Simulation summary

crystal	space group	system	functional	remark	highest zone-center phonon [cm⁻¹]
tetragonal ordered Cs1.5Rb0.5S	P-4m2	0.5 GPa	DFT-PBEsol	without LO-TO splitting	183